According to r2SCAN+rVV10, one Ne atom in amorphous-phase SiO2 (single-cell bottleneck in a ring containing 7 silicon and 7 oxygen atoms, center-to-nearest-atom distance 2.26 Å in the pristine glass, closest approach 2.43 Å between Ne and O) (remark: a learned potential made the glass) has a hop distance over the barrier of 4.2 Å, a largest net host-atom displacement for the hop across the barrier of 0.0 Å, a migration energy E_m for that individual jump from its shallower side, computed with coarser settings of 0.37 eV and a hopping barrier for that one jump from its deeper minimum, using coarser settings of 0.42 eV.
According to r2SCAN+rVV10, one Xe atom in amorphous-phase Si4O5N2 (single-cell bottleneck in a ring containing 8 silicon, 3 nitrogen and 5 oxygen atoms, center-to-nearest-atom distance 1.74 Å in the pristine glass, closest approach 2.68 Å between Xe and O) (remark: a learned potential made the glass) has a hop distance over the barrier of 6.7 Å, a largest net host-atom displacement for the hop across the barrier of 0.3 Å, a migration energy E_m for that individual jump from its shallower side, computed with coarser settings of 2.12 eV and a hopping barrier for that one jump from its deeper minimum, using coarser settings of 2.35 eV.
According to r2SCAN+rVV10, one Ne atom in amorphous-phase Al2O3 (bottleneck site of one supercell, within a ring formed by 5 Al and 5 O atoms, centred 1.81 Å from the closest atom of the undistorted network, shortest contact Ne···Al = 2.17 Å) (remark: a learned potential made the glass; bonds of the glass change) has a hop distance over the barrier of 5.1 Å, a largest net host-atom displacement for the hop across the barrier of 1.0 Å, a migration energy E_m for that individual jump from its shallower side, computed with coarser settings of 1.71 eV and a hopping barrier for that one jump from its deeper minimum, using coarser settings of 3.16 eV.
At the r2SCAN+rVV10 level, one He atom in PSG with a 1:8 P:Si atomic ratio (modeled as Si32P4O74) (single-cell bottleneck in a ring containing 5 silicon, 1 phosphorus and 6 oxygen atoms, center-to-nearest-atom distance 2.12 Å in the pristine glass, closest approach 2.33 Å between He and O) (remark: the glass is a bond-switching model) shows a hop distance over the barrier of 4.4 Å, a largest net host-atom displacement for the hop across the barrier of 0.1 Å, a migration energy E_m for that individual jump from its shallower side, computed with coarser settings of 0.26 eV and a hopping barrier for that one jump from its deeper minimum, using coarser settings of 0.34 eV.
According to r2SCAN+rVV10, one He atom in amorphous Si42C10O64 cell representing H-free SiOC with 9 at.% C (single-cell bottleneck in a ring containing 10 silicon, 1 carbon and 9 oxygen atoms, center-to-nearest-atom distance 2.34 Å in the pristine glass, closest approach 2.38 Å between He and O) (remark: the glass is a bond-switching model) has a hop distance over the barrier of 4.7 Å, a largest net host-atom displacement for the hop across the barrier of 0.0 Å, a migration energy E_m for that individual jump from its shallower side, computed with coarser settings of 0.15 eV and a hopping barrier for that one jump from its deeper minimum, using coarser settings of 0.16 eV.
According to r2SCAN+rVV10, one Ne atom in amorphous-phase AlN (bottleneck site of one supercell, within a ring formed by 4 Al and 4 N atoms, centred 1.66 Å from the closest atom of the undistorted network, shortest contact Ne···Al = 2.02 Å) (remark: a learned potential made the glass; bonds of the glass change) has a hop distance over the barrier of 4.0 Å, a largest net host-atom displacement for the hop across the barrier of 0.5 Å, a migration energy E_m for that individual jump from its shallower side, computed with coarser settings of 1.36 eV and a hopping barrier for that one jump from its deeper minimum, using coarser settings of 1.72 eV.
According to r2SCAN+rVV10, one He atom in organosilicate glass (SiCOH) with CH3/Si = 2/3 (Si27C18O45H54 model) (one cell's bottleneck, 13 Si/13 O ring, center 1.48 Å from nearest undisplaced glass atom, min. contact He–H 2.21 Å) (remark: the glass is a bond-switching model) has a hop distance over the barrier of 4.9 Å, a largest net host-atom displacement for the hop across the barrier of 0.9 Å, a migration energy E_m for that individual jump from its shallower side, computed with coarser settings of 0.11 eV and a hopping barrier for that one jump from its deeper minimum, using coarser settings of 0.20 eV.
According to r2SCAN+rVV10, one He atom in hydrogenated amorphous SiC with 42 atomic percent hydrogen (simulated as Si40C44H60) (one cell's bottleneck, 9 Si/9 C ring, center 1.66 Å from nearest undisplaced glass atom, min. contact He–H 1.94 Å) (remark: the glass is a bond-switching model) has a hop distance over the barrier of 4.7 Å, a largest net host-atom displacement for the hop across the barrier of 0.3 Å, a migration energy E_m for that individual jump from its shallower side, computed with coarser settings of 0.45 eV and a hopping barrier for that one jump from its deeper minimum, using coarser settings of 0.62 eV.
According to r2SCAN+rVV10, one Xe atom in Si30C10O55H30 model of organosilicate glass (SiCOH) with a methyl-to-silicon ratio of 1:3 (at the bottleneck of one simulation cell, centered 1.43 Å from the nearest atom of the unperturbed glass, shortest guest–host contact Xe···H 2.93 Å) (remark: the glass is a bond-switching model; the top is approximate, as no saddle converged) has a hop distance over the barrier of 5.4 Å, a largest net host-atom displacement for the hop across the barrier of 0.5 Å, a migration energy E_m for that individual jump from its shallower side, computed with coarser settings of 0.37 eV and a hopping barrier for that one jump from its deeper minimum, using coarser settings of 0.47 eV.
According to r2SCAN+rVV10, one H2O molecule in hydrogenated amorphous silicon carbonitride (SiCN:H) with 21% H (modelled as Si46N32C26H28) (at one cell's bottleneck, in a ring of 9 Si, 4 C and 5 N atoms, centred 1.68 Å from the nearest atom of the undisturbed glass, closest contact H to N 1.52 Å) (remark: the glass is a bond-switching model; for the intact gas, which may also react with the glass) has a hop distance over the barrier of 4.6 Å, a largest net host-atom displacement for the hop across the barrier of 0.3 Å, a migration energy E_m for that individual jump from its shallower side, computed with coarser settings of 0.64 eV and a hopping barrier for that one jump from its deeper minimum, using coarser settings of 1.19 eV.
At the r2SCAN+rVV10 level, one Ne atom in hydrogenated amorphous SiCN with 39 atomic percent hydrogen (simulated as Si36N22C28H54) (at the bottleneck of one simulation cell, centered 2 Å from the nearest atom of the unperturbed glass, shortest guest–host contact Ne···H 2.13 Å) (remark: the glass is a bond-switching model) shows a hop distance over the barrier of 5.4 Å, a largest net host-atom displacement for the hop across the barrier of 0.2 Å, a migration energy E_m for that individual jump from its shallower side, computed with coarser settings of 0.18 eV and a hopping barrier for that one jump from its deeper minimum, using coarser settings of 0.19 eV.
At the r2SCAN+rVV10 level, one Ar atom in borophosphosilicate glass with three B and two P to 14 Si (modelled as Si28B6P4O75) (at one cell's bottleneck, in a ring of 5 Si, 1 B, 1 P and 7 O atoms, centred 2.24 Å from the nearest atom of the undisturbed glass, closest contact Ar to B 2.65 Å) (remark: the glass is a bond-switching model) shows a hop distance over the barrier of 7.9 Å, a largest net host-atom displacement for the hop across the barrier of 0.1 Å, a migration energy E_m for that individual jump from its shallower side, computed with coarser settings of 1.06 eV and a hopping barrier for that one jump from its deeper minimum, using coarser settings of 1.08 eV.